First-principles data

Crystal, Symmetry, System, Functional, Remark, Result
FE Hf0.5Zr0.5O2(111) (Pca2_1) between (111)-oriented iridium plates with no voltage across them, -, "6 cation planes thick, ordered alloy, fcc Ir strained to fit the film, abrupt single-domain model, polarization counted from cubic fluorite, with 1/2 O added and 1/2 H added for each outermost cation at its top interface, polarized toward the top interface, planes counted from the interface that the polarization points away from", r2SCAN+rVV10, not checked against measurements, "layer-projected DOS at the Fermi energy, cation layer 1 0.044 per eV per cation; layer-projected DOS at the Fermi energy, cation layer 2 0.0025 per eV per cation; layer-projected DOS at the Fermi energy, cation layer 3 0.00013 per eV per cation; layer-projected DOS at the Fermi energy, cation layer 4 0.00011 per eV per cation; layer-projected DOS at the Fermi energy, cation layer 5 0.0018 per eV per cation; layer-projected DOS at the Fermi energy, cation layer 6 0.033 per eV per cation"
elementary step Al(CH3)3* + NiCl2* → Al(CH3)3Cl* + NiCl* on Al-terminated NiAl(100), -, -, r2SCAN+rVV10//rev-vdW-DF2, "the same calculation in rev-vdW-DF2 missed its lab check; only an estimate, as no saddle converged; further bonds break past the saddle", transition-state energy relative to the separately adsorbed reactants 0.30 eV
dissociation of adsorbed SiH3N(CH3)2 into adsorbed N(CH3)2 and SiH3 on the Co/Si-terminated CoSi(100) surface bearing 8.5 Cl atoms per nm², -, slab cell with a surface area of 1.17 nm², rev-vdW-DF2, "this method missed its lab check on clean surfaces' barriers; the surface itself rearranges; the layer rearranges into a higher form than its reference, and a lower one may exist; a lower path, on which other bonds change too, may exist; only an estimate, as no saddle converged", energy barrier for the surface reaction from the adsorbed initial state 3.51 eV; transition-state energy referenced to the vapour-phase reactant 3.10 eV
"indium zinc oxide (amorphous, 1 In per 5 Zn)", -, "In atom (with a share of the trapped electrons; neighbours O at 2.13, 2.29 and 2.35 Å; nearest metal Zn at 2.95 Å; 1.5 Å from the defect) at an O vacancy (charge 0; the missing O was bonded to 2 In and 2 Zn; nearest metals In at 1.5 Å, Zn at 2.0 Å, In at 2.5 Å, Zn at 2.5 Å and Zn at 3.3 Å)", r2SCAN, not checked against measurements; a learned potential made the glass; includes a lasting rearrangement of the glass; with the core hole its sign may differ, initial-state ΔBE(In 1s) vs. the In mean in the defect-free film 0.59 eV; change in the atom's initial-state In 1s binding energy on introducing the defect 0.59 eV
β-Ga2O3, -, "Be_Ga–In_Ga center, defect charge 0, S = 1/2, Ga positions (4 × O, d_avg = 1.84 Å) and (6 × O, d_avg = 2.00 Å), ~C1 point symmetry", PBEsol on HSE06 geometries, -, total spin population on the Be atoms -0.01 electrons; total spin population on the Ga atoms -0.01 electrons; total spin population on the In atoms 0.00 electrons; total spin population on the O atoms 1.02 electrons
"one added water molecule, intact or split into two hydroxyls, in amorphous In-Ga oxide (In:Ga = 1:5)", -, "at a site beside a void where it rests at charge 0 as two hydroxyls, with O bonded to Ga at 1.92 Å, In at 2.15 Å, and O bonded to Ga at 1.95 Å, In at 2.18 Å", r2SCAN, "a learned potential made the glass; not checked against measurements, and a related check on crystals missed; one site in one model; includes a lasting rearrangement of the glass", reaction energy for dissociation of the molecule into two hydroxyls -0.32 eV
Si vacancy near the Si4O5N2/Si(001) interface, -, "3.3 Å into the Si from interface 2, at a site bonded to 4 Si", HSE06, one site in one model; includes a wider rearrangement of the stack; the carrier is trapped on other atoms nearby; its rebonding leaves an atom further out short of a bond; not converged with the cell's size; a broken-symmetry spin state; this method missed its lab check; includes rebonding, mass-weighted displacement ΔQ between charge states 0 and -2 16.4 amu^½ Å
Si at the Σ9 (114)[1-10] symmetric tilt grain boundary in fcc Cu, -, "most stable site, one solute atom per 1.08 nm²", r2SCAN, -, closest Si-Cu separation at the solute atom 2.41 Å; net Bader charge of the Si solute 0.10 e; Voronoi atomic volume of segregated Si 11.3 Å^3
α-Al2O3, R-3c, "Hf on Al's site next to Zn on Al's site, charge -1, spin 1/2, about C1 symmetry", PBEsol on HSE06 geometries, -, total spin population on the Al atoms 0.09 electrons; total spin population on the Hf atoms 0.55 electrons; total spin population on the O atoms 0.35 electrons; total spin population on the Zn atoms 0.01 electrons
PtSi, "Pnma, #62", rearranged defect that started as C on the Pt site, LAK + defect scattering theory, "not checked against measurements; the crystal distorts easily, so it may depend on the cell; a host atom left its site as it relaxed", Tr(Δρ0)/(3c) (c → 0) 42.1 μΩ cm per at.%
La2Si2O7 with an amorphous structure, -, "reaction Si-O + HBr → Si-Br + H-O of one molecule with one Si-O bond, one bond chosen as representative, 1.66 Å long, coordination 4 O at the attacked Si and 2 Si at the leaving O, angle at that O 118°", PBE0-D3(BJ) on r2SCAN+rVV10 geometries, not checked against measurements; a learned potential made the glass; other bonds change too; the search is unsure in glasses with a metal, encounter complex energy relative to the infinitely separated molecule and glass 1.69 eV
amorphous In-Ga-Zn oxide (In:Ga:Zn = 2:1:3), -, "In atom (bonded to 5 O at 2.10 to 2.19 Å), defect-free, quenched sample 7", r2SCAN, "such values missed their lab check, which had only other elements; a learned potential made the glass", ¹¹⁵In quadrupolar coupling constant C_Q 259 MHz; ηQ 0.51
oxidative addition [Rh(Me-amd)(CO)] + GeH4 → [RhH(Me-amd)(GeH3)(CO)] in the gas phase, -, "Me-amd: N,N'-dimethylacetamidinate", ωB97M-V//ωB97X-D3(BJ), this method missed its lab check on transition metals' reaction enthalpies, "enthalpy change of the reaction at 298 K -147.7 kJ mol⁻¹; ΔG_rxn (100 °C, 1 bar) -90.7 kJ mol⁻¹; ΔG_rxn (200 °C, 1 bar) -75.0 kJ mol⁻¹; ΔG_rxn (300 °C, 1 bar) -59.5 kJ mol⁻¹; ΔG_rxn (400 °C, 1 bar) -44.1 kJ mol⁻¹"
additional ruthenium atom in the amorphous Y2O3 matrix, -, "charge state 0, ground-state site in each structural model, averaged over models", PBEsol on r2SCAN geometries, not checked against measurements; a learned potential made the glass; the glass settled further in some cells, dissolution energy relative to bulk Ru 3.31 eV; dissolution energy with respect to a free Ru atom -4.46 eV
α-cristobalite SiO2(101) surface with 4.9 single silanol groups per nm², -, "band of the O-H stretch of weakly hydrogen-bonded OH bonded to Si (the higher in wavenumber of 2 such; one mode per cell) at the reacting site before the step Ga-O-H* + HfCl4 → Ga-O-HfCl3* + HCl (earlier: GaMe3 binds at O-H and loses Me as CH4, then H2O replaces the grafted group's Me with OH, releasing CH4 (twice)), 1.6 nm² per periodic cell", PBEsol, not checked against measurements; another conformer than in r2SCAN+rVV10, per-cell infrared absorption intensity for light polarized normal to the surface 2.1 km/mol
surface reaction CH3CH2CH2N(CH3)CH3* → CH3CHCH2N(CH3)CH3* + H* over θ-CuAl2(101) (Al/Cu termination), -, -, harmonic transition-state theory on RPBE//rev-vdW-DF2, -, "200 °C forward rate constant, log10(k/s⁻¹) -5.2; 300 °C forward rate constant, log10(k/s⁻¹) -2.2; 400 °C forward rate constant, log10(k/s⁻¹) 0.0; log10 of the backward rate constant in site⁻¹ s⁻¹ at 300 °C and unit coverages 3.4; log10 of the reaction probability per gas-surface collision at 300 °C -19.6"
amorphous In-Ga-Zn oxide (In:Ga:Zn = 1:1:2), -, "O atom (bonded to 1 In and 2 Ga; to 1 In, 1 Ga and 1 Zn without the defect; 2.48 Å from the defect) at interstitial H (charge -1; as H on metal; nearest metals Zn at 1.6 Å, In at 1.9 Å, Ga at 2.5 Å, Ga at 3.0 Å and Ga at 3.4 Å)", r2SCAN, "not checked against measurements; a learned potential made the glass; usually not the lowest form at this charge; includes a lasting rearrangement of the glass; without the cell's charged background, about 0.2 eV higher per unit of positive charge; with the core hole its sign may differ", initial-state ΔBE(O 1s) vs. the O mean in the defect-free film -0.22 eV; change in the atom's initial-state O 1s binding energy on introducing the defect -0.12 eV
the gas-phase protolysis Nb(CH3)3Cl2 + N2H4 → Nb(NH2NH)(CH3)2Cl2 + CH4, -, -, ωB97M-V//ωB97X-D3(BJ), -, "κ_Eckart (highest TS, 100 °C) 3.3; κ_Eckart (highest TS, 200 °C) 2.1; κ_Eckart (highest TS, 300 °C) 1.7; κ_Eckart (highest TS, 400 °C) 1.5"
amorphous In-Ga-Zn-O (In:Ga:Zn = 1:2:1), -, "O atom (bonded to 1 In, 1 Ga and 1 Zn; 2.54 Å from the defect) at interstitial H (charge -1; as H on metal; nearest metals Zn at 1.6 Å, Ga at 1.9 Å, Ga at 3.0 Å, Ga at 3.1 Å and Ga at 3.2 Å)", HSE06 on r2SCAN geometries, such values missed their lab check; a learned potential made the glass; usually not the lowest form at this charge, ¹⁷O quadrupolar coupling constant C_Q 5.15 MHz
α-GeSe, -, Si_Se, DD-RSH-CAM, -, transition level ε(+2/0) measured from the VBM 0.31 eV; transition level ε(+2/0) measured down from the CBM 1.00 eV
amorphous In-Ga-Zn-O (In:Ga:Zn = 1:3:6), -, "O atom (bonded to 1 In and 2 Ga; 3.25 Å from the defect) at an O vacancy (charge 0; the missing O was bonded to 1 In, 1 Ga and 2 Zn; nearest metals Zn at 1.6 Å, Zn at 1.7 Å, In at 2.2 Å, Ga at 2.4 Å and Zn at 2.8 Å)", HSE06 on r2SCAN geometries, such values missed their lab check; a learned potential made the glass, ¹⁷O quadrupolar coupling constant C_Q 5.22 MHz
bond cleavage in SiHCl3* giving SiCl3* + H* on Si-terminated C54-TiSi2(111) after preadsorption of 8.8 Br atoms nm⁻², -, slab cell with a surface area of 1.36 nm², harmonic transition-state theory on RPBE//rev-vdW-DF2, "the layer has a lower arrangement that the search missed; the surface itself rearranges; the search may have missed a lower arrangement of the layer; may include a further rebuilding of the surface; the layer is metastable; may be too fast, as any rise to the separated fragments isn't counted", "base-10 logarithm of the reaction probability per incident gas molecule at 300 °C, if not blocked by the layer -23.8"
solid La(C5HMe4)3 (C5HMe4 has SMILES Cc1c(C)c(C)[cH-]c1C), -, "molecular crystal, space group R-3, 2 formula units per primitive cell, hypothetical packing copied from the Ce analogue", rev-vdW-DF2, this method missed its lab check on differences between like compounds, ΔZPE of sublimation -3.3 kJ mol⁻¹
amorphous In-Zn oxide (In:Zn = 5:1), -, "O atom (bonded to 3 In; 2.62 Å from the defect) at an O vacancy (charge +2; the missing O was bonded to 4 In; nearest metals In at 2.1 Å, In at 2.4 Å, In at 2.6 Å, In at 3.1 Å and In at 3.1 Å)", r2SCAN, such values missed their lab check; a learned potential made the glass, ¹⁷O quadrupolar coupling constant C_Q 5.19 MHz; ηQ 0.60